{"compound": "rhombohedral Ca₃MnNi₈", "space_group": "R3m", "method": "DFT (r2SCAN)", "enthalpy of formation [eV/atom]": -0.14}
{"compound": "trigonal TlNb(CN)₃", "space_group": "P-3m1", "method": "DFT (r2SCAN)", "enthalpy of formation [eV/atom]": 0.26}
{"compound": "tetragonal LaFeAsN", "space_group": "P4/nmm", "method": "DFT (r2SCAN)", "enthalpy of formation [eV/atom]": -0.75}
{"compound": "tetragonal LaFe₂Ge₂", "space_group": "I4/mmm", "method": "DFT (PBE)", "enthalpy of formation [eV/atom]": -0.45}
{"compound": "LiEu2Cd", "space_group": "I4/mmm", "method": "DFT (r2SCAN)", "enthalpy of formation [eV/atom]": -0.18}
{"compound": "monoclinic Cs₂PbCrCl₆", "space_group": "C2/c", "method": "r2SCAN+U+rVV10", "enthalpy of formation [eV/atom]": -1.77}
{"compound": "monoclinic ZrNbTe₄", "space_group": "P2/m", "method": "r2SCAN+D4", "enthalpy of formation [eV/atom]": -0.76}
{"compound": "cubic Ra₂PdTeO₆", "space_group": "Fm-3m", "method": "DFT (r2SCAN)", "enthalpy of formation [eV/atom]": -1.83}
{"compound": "orthorhombic Ba₃UN₄", "space_group": "Fmm2", "method": "r2SCAN+rVV10", "enthalpy of formation [eV/atom]": -1.16}
{"compound": "orthorhombic NbVCo₂Si₂", "space_group": "Pmn2₁", "method": "DFT (PBEsol)", "enthalpy of formation [eV/atom]": -0.72}
{"compound": "tetragonal Ba₃P₁₄", "space_group": "P-4m2", "method": "r2SCAN+rVV10", "enthalpy of formation [eV/atom]": -0.57}
{"compound": "Fe2OI4", "space_group": "C2/m", "method": "r2SCAN+rVV10", "enthalpy of formation [eV/atom]": -0.56}
{"compound": "rhombohedral FeGaF₆", "space_group": "R-3", "method": "DFT (r2SCAN)", "enthalpy of formation [eV/atom]": -2.75}
{"compound": "LaZnGe", "space_group": "P63/mmc", "method": "DFT (PBE)", "enthalpy of formation [eV/atom]": -0.70}
{"compound": "monoclinic CuFe₄VO₈", "space_group": "C2/m", "method": "r2SCAN+U", "enthalpy of formation [eV/atom]": -1.67}
{"compound": "orthorhombic BaB₂Se₆", "space_group": "Cmce", "method": "DFT (PBE)", "enthalpy of formation [eV/atom]": -0.59}
{"compound": "LiFe2SbO6", "space_group": "Pmn21", "method": "r2SCAN+U", "enthalpy of formation [eV/atom]": -1.81}
{"compound": "CuSe3S6", "space_group": "C2", "method": "DFT (PBE)", "enthalpy of formation [eV/atom]": 0.04}
{"compound": "hexagonal ScZrB₄", "space_group": "P6/mmm", "method": "DFT (r2SCAN)", "enthalpy of formation [eV/atom]": -0.98}
{"compound": "TiFeH3", "space_group": "Cmcm", "method": "DFT (r2SCAN)", "enthalpy of formation [eV/atom]": -0.23}
{"compound": "monoclinic NiCo(SeO₃)₂", "space_group": "P2₁/c", "method": "DFT (r2SCAN)", "enthalpy of formation [eV/atom]": -0.97}
{"compound": "tetragonal CsBF₄", "space_group": "I4₁/amd", "method": "DFT (r2SCAN)", "enthalpy of formation [eV/atom]": -3.26, "lab value": "CsBF4 (Pnma): formation enthalpy -1887.8 kJ/mol (298 K)"}
{"compound": "rhombohedral Co₃MnO₆", "space_group": "R3", "method": "DFT (PBE)", "enthalpy of formation [eV/atom]": -1.17}
{"compound": "monoclinic Mn₅O₈", "space_group": "C2/m", "method": "r2SCAN+rVV10", "enthalpy of formation [eV/atom]": -2.12}
{"compound": "tetragonal CaSnAs₂", "space_group": "I-42d", "method": "DFT (PBE)", "enthalpy of formation [eV/atom]": -0.49}
{"compound": "tetragonal LuSbO₄", "space_group": "I4₁md", "method": "DFT (r2SCAN)", "enthalpy of formation [eV/atom]": -2.51}
{"compound": "monoclinic NbIBr₃", "space_group": "C2", "method": "r2SCAN+rVV10", "enthalpy of formation [eV/atom]": -0.92}
{"compound": "Cs2Mg(CO3)2", "space_group": "R-3m", "method": "r2SCAN+rVV10", "enthalpy of formation [eV/atom]": -2.04}
{"compound": "monoclinic Mn₆Fe₃Si₃O₁₆", "space_group": "C2", "method": "DFT (r2SCAN)", "enthalpy of formation [eV/atom]": -2.16}
{"compound": "spinel HgCr₂S₄", "method": "r2SCAN+rVV10", "enthalpy of formation [eV/atom]": -0.86}
{"compound": "ZrTiO4", "space_group": "C2/m", "method": "hybrid DFT (HSE06)", "enthalpy of formation [eV/atom]": -3.35, "lab value": "ZrTiO4 (Pbcn): formation enthalpy -2024.1 kJ/mol (298 K)"}
{"compound": "monoclinic ordered MnRh₂Se₁.₅S₂.₅", "space_group": "Pm", "method": "DFT (r2SCAN)", "enthalpy of formation [eV/atom]": -0.68}